{"formula": "ordered Sr0.75Ca0.25O3", "sg": "C2", "xc": "LDA", "remark": "doubtful: it includes the strain energy of another functional's geometry", "mixing energy relative to SrO3 and CaO3 in the Aea2 structure [meV atom⁻¹]": 1.417}
{"formula": "ordered Sr0.5Ca0.5O3", "sg": "C2", "xc": "MACE-MPA-0 (machine-learned potential)", "mixing energy relative to SrO3 and CaO3 in the Aea2 structure [meV atom⁻¹]": -1.011}